DFT results

HSE06 + SOC run on interface of In₀.₅Ga₀.₅P with In₀.₃₇₅Ga₀.₆₂₅As₀.₃₁₂₅P₀.₆₈₇₅, (001) orientation, at the in-plane lattice constant of GaAs finished: electron barrier from the first layer into the second = -0.127 eV, hole barrier from the first layer into the second = -0.202 eV, calculated first layer's gap = 1.940 eV, calculated second layer's gap = 1.611 eV
r2SCAN meta-GGA run on Hf5Ge3 on Si(001) finished: interface energy = 0.66 J/m²
r²SCAN+rVV10 run on orthorhombic RuAl₂(001) on top of orthorhombic GeSe(100) finished: work of separation = 1.19 J/m², shortest distance across = 2.40 Å, interface dipole = 0.48 eV
a dielectric-dependent hybrid + SOC run on interface of β-In₀.₂₅Ga₁.₇₅O₃ with β-Al₀.₂₅In₀.₅Ga₁.₂₅O₃, (001) orientation, at the in-plane lattice constant of β-In₀.₂₅Ga₁.₇₅O₃ finished: electron barrier from the first layer into the second = 0.027 eV, calculated first layer's gap = 4.739 eV, calculated second layer's gap = 4.629 eV
r²SCAN+rVV10 run on SnS₂/PtSSe heterobilayer finished: binding energy = 13.33 meV/Å², spacing = 3.485 Å, interface dipole = -0.036 eV
r²SCAN+rVV10 run on Fd-3m ZrMo2(100) on P21/c La2Si2O7(011) finished: shortest distance across = 2.12 Å, interface dipole = 2.51 eV
r²SCAN+rVV10 run on orthorhombic KCuO₂(010) on top of tetragonal CuInSe₂(110) finished: work of separation = 0.16 J/m², shortest distance across = 3.31 Å, interface dipole = -1.07 eV
a dielectric-dependent hybrid + SOC run on interface of Ba₀.₅Pb₀.₅HfO₃ with Ba₀.₅Pb₀.₅SnO₃, (001) orientation, at the in-plane lattice constant of Ba₀.₅Pb₀.₅SnO₃ finished: hole barrier from the first layer into the second = 0.565 eV, calculated first layer's gap = 4.380 eV, calculated second layer's gap = 3.025 eV
r²SCAN+rVV10 run on P63/mmc WB2(0001) on Cmcm KCuO2(110) finished: shortest distance across = 2.11 Å, interface dipole = 2.22 eV
r²SCAN with HSE06 band edges run on MoPt2Si3 on CdS(0001) (remark: this method failed its lab check) finished: electron barrier = 0.29 eV, hole barrier = 1.88 eV
r²SCAN+rVV10 with HSE06 band edges run on monoclinic Y₂SiO₅(20-1) grown on monoclinic ZnV₂O₆(10-1) finished: valence offset (film less substrate) = 0.06 eV, conduction offset (film less substrate) = 3.04 eV
r²SCAN+rVV10 run on Ti-terminated PbTiO₃(100) (tetragonal perovskite type)–Au(111) interface (remark: this method failed a lab check: a work of adhesion's change between two substrates) finished: work of separation = 0.81 J/m², work of adhesion (at most twice the metal's surface energy) = 0.81 J/m², contact angle = 110 degrees
r²SCAN+rVV10 run on LaAlO₃(11−20) (rhombohedral perovskite type)–CuZn(110) interface (remark: this method failed a lab check: a work of adhesion's change between two substrates) finished: work of separation = 0.86 J/m², work of adhesion (at most twice the metal's surface energy) = 0.86 J/m², contact angle = 118 degrees
r²SCAN+rVV10 with HSE06 band edges run on Fm-3m CaS(100) on Pnma Sb2Se3(100) finished: valence offset (film less substrate) = -0.09 eV, conduction offset (film less substrate) = 1.96 eV
r2SCAN meta-GGA run on Zr₃Si₂–Si(001) interface finished: interface energy = 0.95 J/m²
r²SCAN+rVV10 run on Cmcm VB(001) on Fdd2 TiP2S6(100) finished: shortest distance across = 1.88 Å, interface dipole = -1.27 eV
r²SCAN with HSE06 band edges run on Ti2Cu3 on GaAs(110) (remark: this method failed its lab check) finished: electron barrier = 0.46 eV, hole barrier = 0.76 eV
r²SCAN+rVV10 run on Ir(001) on Sn-ended CaSnO3(010) (orthorhombic perovskite structure) (remark: this method failed a lab check: a work of adhesion's change between two substrates) finished: work of separation = 2.29 J/m², work of adhesion (at most twice the metal's surface energy) = 2.29 J/m², contact angle = 111 degrees
r²SCAN+rVV10 run on Fm-3m CaF2(111) on I-42d MgSiAs2(110) finished: work of separation = 0.56 J/m², shortest distance across = 1.69 Å, interface dipole = -1.49 eV
r²SCAN+rVV10 run on cubic ZrN(100) on top of monoclinic Pd₇Se₂(10-1) finished: work of separation = 2.50 J/m², shortest distance across = 2.01 Å, contact potential = -2.72 eV
r²SCAN with HSE06 band edges run on largely disordered SrTa on a-Al₂O₃ (remark: a learned potential made the glass; doubtful) finished: hole barrier = 5.177 eV
r2SCAN meta-GGA run on TaSi₂–Si(001) interface, with Li segregated at the interface finished: interface energy = 1.43 J/m²
r²SCAN+rVV10 with HSE06 band edges run on Pnma SrCO3(001) on Fdd2 Ba3P4(010) finished: valence offset (film less substrate) = -4.02 eV, conduction offset (film less substrate) = 1.31 eV
r2SCAN meta-GGA run on VIr₃–GaN(10-10) interface finished: interface energy = 2.56 J/m²